| Formula | Space group | Method | net magnetization [μB per atom] |
|---|---|---|---|
| CrTi₂HfC₄ | Cm, No. 8 | MS-B86bl | 0.21 |